First-principles data

r2SCAN shifted to the HSE06 gap + spin-orbit coupling predicts that Cs3BiSb2O6 (P-3m1) has a calculated E_onset − Eg of 0.07 eV, a photon energy hν at the 10 per micron onset of direct absorption of 3.06 eV, an α_direct at λ = 589 nm of 2.5 per μm and an ideal solar cell efficiency for a 0.5 μm thick absorber with direct absorption only of 25.6 %.

r2SCAN+rVV10 shifted to the HSE06 gap predicts that CsAgOsCl6 (C2) has a calculated E_onset − Eg of 0.01 eV, a photon energy hν at the 10 per micron onset of direct absorption of 2.33 eV, an α_direct at λ = 589 nm of 1.2 per μm and an ideal solar cell efficiency for a 0.5 μm thick absorber with direct absorption only of 20.6 %.

r2SCAN+rVV10 shifted to the HSE06 gap predicts that AsTeBr (P3m1) has a calculated E_onset − Eg of 0.12 eV, a photon energy hν at the 10 per micron onset of direct absorption of 1.91 eV, an α_direct at λ = 589 nm of 15 per μm and an ideal solar cell efficiency for a 0.5 μm thick absorber with direct absorption only of 28.2 %.

r2SCAN+rVV10 shifted to the HSE06 gap gives Rb4Fe2S5 (P-1) a calculated E_onset − Eg of 0.08 eV, a photon energy hν at the 10 per micron onset of direct absorption of 3.03 eV, an α_direct at λ = 589 nm of 0.00 per μm and an ideal solar cell efficiency for a 0.5 μm thick absorber with direct absorption only of 10.5 %.

r2SCAN shifted to the HSE06 gap predicts that Sr2Pb2GdCu3O8 (P4/mmm) has a calculated E_onset − Eg of 0.03 eV, a photon energy hν at the 10 per micron onset of direct absorption of 2.92 eV, an α_direct at λ = 589 nm of 0.00 per μm and an ideal solar cell efficiency for a 0.5 μm thick absorber with direct absorption only of 15.1 %.

r2SCAN shifted to the HSE06 gap predicts that CuSe3Br (Pmna) has a calculated E_onset − Eg of 0.45 eV, a photon energy hν at the 10 per micron onset of direct absorption of 2.64 eV, an α_direct at λ = 589 nm of 0.00 per μm and an ideal solar cell efficiency for a 0.5 μm thick absorber with direct absorption only of 12.5 %.

r2SCAN shifted to the HSE06 gap + spin-orbit coupling predicts that Pb2SBr2 (Cmcm) has a calculated E_onset − Eg of 0.56 eV, a photon energy hν at the 10 per micron onset of direct absorption of 2.67 eV, an α_direct at λ = 589 nm of 0.38 per μm and an ideal solar cell efficiency for a 0.5 μm thick absorber with direct absorption only of 14.4 %.

r2SCAN shifted to the HSE06 gap gives Ag3RhCl6 (P21/c) a calculated E_onset − Eg of 0.34 eV, a photon energy hν at the 10 per micron onset of direct absorption of 2.97 eV, an α_direct at λ = 589 nm of 0.00 per μm and an ideal solar cell efficiency for a 0.5 μm thick absorber with direct absorption only of 5.9 %.

r2SCAN shifted to the HSE06 gap predicts that Ag7TaS6 (Cm) has a calculated E_onset − Eg of 0.52 eV, a photon energy hν at the 10 per micron onset of direct absorption of 2.80 eV, an α_direct at λ = 589 nm of 0.44 per μm and an ideal solar cell efficiency for a 0.5 μm thick absorber with direct absorption only of 13.4 %.

r2SCAN+U shifted to the HSE06 gap gives CrVO3 (P1) a calculated E_onset − Eg of 0.00 eV, a photon energy hν at the 10 per micron onset of direct absorption of 3.24 eV, an α_direct at λ = 589 nm of 0.00 per μm and an ideal solar cell efficiency for a 0.5 μm thick absorber with direct absorption only of 9.3 %.

r2SCAN+rVV10 shifted to the HSE06 gap gives CsRbAs2S4 (C2) a calculated E_onset − Eg of 0.06 eV, a photon energy hν at the 10 per micron onset of direct absorption of 3.27 eV, an α_direct at λ = 589 nm of 0.00 per μm and an ideal solar cell efficiency for a 0.5 μm thick absorber with direct absorption only of 6.9 %.

r2SCAN shifted to the HSE06 gap gives Sr3IrO6 (P21/c) a calculated E_onset − Eg of 0.34 eV, a photon energy hν at the 10 per micron onset of direct absorption of 2.41 eV, an α_direct at λ = 589 nm of 0.081 per μm and an ideal solar cell efficiency for a 0.5 μm thick absorber with direct absorption only of 14.8 %.

r2SCAN+rVV10 shifted to the HSE06 gap gives RbMgPuTe3 (P21/m) a calculated E_onset − Eg of 0.45 eV, a photon energy hν at the 10 per micron onset of direct absorption of 3.22 eV, an α_direct at λ = 589 nm of 0.00 per μm and an ideal solar cell efficiency for a 0.5 μm thick absorber with direct absorption only of 12.9 %.

r2SCAN+rVV10 shifted to the HSE06 gap predicts that LaBiSe3 (Cmcm) has a calculated E_onset − Eg of 0.30 eV, a photon energy hν at the 10 per micron onset of direct absorption of 2.40 eV, an α_direct at λ = 589 nm of 5.4 per μm and an ideal solar cell efficiency for a 0.5 μm thick absorber with direct absorption only of 25.0 %.

r2SCAN shifted to the HSE06 gap predicts that BiSc2SbO8 (Cmmm) has a calculated E_onset − Eg of 0.67 eV, a photon energy hν at the 10 per micron onset of direct absorption of 3.67 eV, an α_direct at λ = 589 nm of 0.00 per μm and an ideal solar cell efficiency for a 0.5 μm thick absorber with direct absorption only of 5.8 %.

r2SCAN+rVV10 shifted to the HSE06 gap gives Sr6SbP3 (P21/m) a calculated E_onset − Eg of 0.14 eV, a photon energy hν at the 10 per micron onset of direct absorption of 2.25 eV, an α_direct at λ = 589 nm of 7.5 per μm and an ideal solar cell efficiency for a 0.5 μm thick absorber with direct absorption only of 27.9 %.